formula & case & method & remark & result \\
\hline
clean (111)-oriented platinum surface & one impact of a neutral 6.8 eV Xe atom, θ$_i$ = 30° from the normal, impact parameters b$_1$ = 1.27 Å and b$_2$ = 1.59 Å (both top-layer Pt), T$_s$ = 0 K, depth = 0 at the topmost host atom, negative above & r2SCAN molecular dynamics & one trajectory, not a mean & depth of the projectile (at 120.9 fs) -1.70 Å; depth of the projectile (at 156.9 fs) -1.96 Å; depth of the projectile (at 192.9 fs) -2.43 Å; depth of the projectile (at 228.9 fs) -2.95 Å; depth of the projectile (at 300.9 fs) -3.99 Å; depth of the projectile (at 336.9 fs) -4.50 Å \\
clean (100)-oriented tungsten surface & one impact of a neutral 15 eV He atom, perpendicular impact on a slab at 0 K, lateral offsets of 1.16 and 1.63 Å from two uppermost W atoms, depth positive below the highest host atom and negative above & r2SCAN molecular dynamics & one trajectory, not a mean & depth of the projectile (at 0.5 fs) -3.32 Å; depth of the projectile (at 2.9 fs) -2.67 Å; depth of the projectile (at 5.3 fs) -2.02 Å; depth of the projectile (at 7.8 fs) -1.37 Å; depth of the projectile (at 10.5 fs) -0.73 Å; depth of the projectile (at 13.9 fs) -0.17 Å \\
Si(100)-(2×1):H with one H per dimer Si atom & one impact of a neutral 50 eV Ar atom, incident along the normal, on a line that passes 1.92 Å from Si 1.2 Å below the top and 0.14 Å from Si 2.5 Å below the top, slab at 0 K, depths below the host's highest atom, negative above it & r2SCAN molecular dynamics & the slab is thin for this impact; one trajectory, not a mean & depth of the projectile (at 27 fs) 1.16 Å; depth of the projectile (at 28.2 fs) 1.28 Å; depth of the projectile (at 122.5 fs) 2.83 Å; depth of the projectile (at 247.9 fs) 3.39 Å; depth of the projectile (at 373.3 fs) 3.66 Å; depth of the projectile (at 498.7 fs) 3.31 Å \\